Simulation summary

## Sr2IrO4 (space group P-62m), (2-1-11) surface
r2SCAN meta-GGA results
specific surface energy: 1.06 J/m²

## W2FeB2 (space group P4/mbm)
r2SCAN meta-GGA results
volume per atom: 10.5 Å³ per atom

## LaInP2S6 (space group P2_1)
HSE06 hybrid DFT results
calculated Eg: 2.37 eV

## Rb2PtSe2 (space group Immm)
HSE06 hybrid DFT results
calculated Eg: 2.06 eV

## NiGaAlO4 (space group Imma)
Boltzmann equation in r2SCAN+U+rVV10 results
κC/(κP + κC) at T = 300 K (r2SCAN+U phonon BTE): 2.15 %
average phonon linewidth-to-frequency ratio at 300 K from the Boltzmann transport equation with r2SCAN+U: 0.82 %

## Sc3In3Te4I4 (space group R3m)
r2SCAN+rVV10 results
formation energy per atom: -0.90 eV per atom

## HfW6O12 (space group R-3)
r2SCAN meta-GGA results
volumetric mass density: 10.37 g/cm^3
cohesive energy: 6.78 eV per atom
N(EF): 0.045 per eV per atom

## CaPb4Se5 (space group I4/mmm)
r2SCAN+rVV10 results
formation energy per atom: -0.99 eV per atom

## Li2Sn(OH)6·2H2O (space group P2_1/c)
HSE06 hybrid DFT results
calculated Eg: 6.33 eV

## Ti3Pt2CuO (space group Fd-3m)
GGA-PBEsol results
magnetic moment: 0.00 μ_B/atom

## Ruddlesden-Popper Ba2SnO4
G0W0@r2SCAN, before the exciton results
one-shot GW bandgap before subtracting the exciton binding energy: 4.89 eV

## Ga19P7Se13 (space group Cm)
r2SCAN+rVV10 results
magnetic moment: 0.00 μ_B/atom